First-principles data

We ran r2SCAN meta-GGA on ordered FeGa0.2Al0.8(110) [P4/mmm, #123] (8.1 Å film) (remark: doubtful) and found that its electron work function is 4.4 eV.
We ran DFT (PBEsol) on Ru substituting for Co in Co3Si [P63/mmc] (1 in 18) and found that its substitutional energy is 0.5 eV.
We ran DFT (PBEsol) on Ag1 W3 [Immm, #71] and found that its bulk modulus B is 264 GPa.
We ran DD-r2SCANH on a P atom occupying an As lattice site in As1 Au2 Rb1 S4 [I222, #23] (1 in 4) and found that its computed largest spacing between adjacent energy levels near the Fermi level is 2.638 eV and its computed energy gap between occupied and unoccupied states is 2.638 eV.
We ran r2SCAN meta-GGA on dhcp FeH(11-20) [P6_3/mmc, #194] (3.9 Å film) and found that its magnetic moment is 1.3 μB/atom.
When a sheet of Ti2VSn2S10 [C2/m] (1 layer) is calculated with HSE06+D3(BJ) (remark: doubtful: this k-mesh is coarse for a metal), the electron affinity χ is 5.9 eV.
We ran HSE06 hybrid DFT on Cd1 Pb3 Se1 Te3(010) [Cm, #8] (4.4 Å film) and found that its mean nearest-neighbour distance is 2.819 Å, its distance between the top and bottom atomic planes of the slab is 3.142 Å and its shortest interatomic contact is 2.663 Å.
When a neutral V vacancy in Ti2VC2 [C2/m] (30-atom cell, from the pure elements) is calculated with r2SCAN meta-GGA, the ΔE_f is 3.8 eV.
When Zr2Ni2InSb [I-42d] is calculated with HSEsol (remark: doubtful), the hole eff. mass (directional harmonic avg.) is 0.576 m₀.
We ran r2SCAN meta-GGA on ordered In0.8Ga0.2As0.6Sb0.4 [R3m, #160] and found that its ΔH_f is -0.3 eV/atom.
We ran EV93 on Co4 Ni2 Pt1 [R3m, #160] and found that its computed bandgap is 0.0 eV.
We ran WC on P substituting for O (site 1 of 4) in Mg7ZnO8 [Pmmm] (1 in 16) (remark: doubtful) and found that its cell spin magnetic moment is 0.500 Bohr magnetons and its max. atomic spin moment m_s is 0.254 Bohr magnetons.
When Co1 Ir4 Ru4 [Imm2, #44] is calculated with PBEsol+DMFT, the computed bandgap is 0.0 eV.
When the (110) surface of RuPtNi2 [P4/mmm] (7.4 Å film) is calculated with HSE06 hybrid DFT, the D(E) averaged from about 0.2 eV below to about 0.2 eV above E_F is 0.820 states/eV per atom.
When a 2D sheet of Hf1 Se6 Sn1 Ta1 [Cm, #8] (1 layer) is calculated with r2SCAN+D3(BJ) (remark: doubtful), the electron work function is 5.3 eV.
We ran PET-OMat-S (machine-learned potential) on a Pt atom occupying a Mo lattice site in 2H-MoS2 (1 in 8) (remark: doubtful: it includes the strain energy of another functional's geometry) and found that its substitutional energy is 4.1 eV.
We ran PET-OMAD-S (machine-learned potential) on LaSc3Lu4S12 [Pm] and found that its ΔH_f is -1.8 eV/atom.
We ran mBEEF on a neutral Al-on-P antisite (4-fold site) in Al1 La2 Ni4 P3 [P-4m2, #115] (30-atom cell) and found that its D(E) averaged from about 0.4 eV below to about 0.4 eV above E_F is 0.560 states/eV per atom.
When Ti1 V1 W1(100) [P4/nmm, #129] (9.3 Å film) is calculated with r2SCAN+SOC (remark: doubtful: it includes the strain energy of another functional's geometry), the surface energy is 2.6 J m⁻².
When Cl6 K2 Pu1(110) [C2/m, #12] (11.7 Å film) is calculated with HSE06 hybrid DFT (remark: doubtful: the cells may differ in a second way, such as a distortion that only some of them made, so their differences needn't come from the stated change), the ionization potential is 8.2 eV.
We ran HSE06 hybrid DFT on As2 Ni5 [Ibam, #72] and found that its computed bandgap is 0.0 eV.
We ran HSE06 hybrid DFT on Hf3 In1 Ti2 [Cmmm, #65] and found that its computed bandgap is 0.0 eV.
We ran r2SCAN+D3(BJ)-ATM on a Br atom occupying an O lattice site (site 2 of 4) in mcbirneyite (Cu3V2O8) (1 in 16) (remark: doubtful: it includes the strain energy of another functional's geometry) and found that its substitutional energy is 2.4 eV.
We ran DFT (PBEsol) on ordered In0.5Ga0.5Te0.5S2.5 [P1, #1] (remark: doubtful: it relaxed to a cell whose proportions differ from the given one's by over 8%) and found that its mean atomic volume is 26 Å³/atom.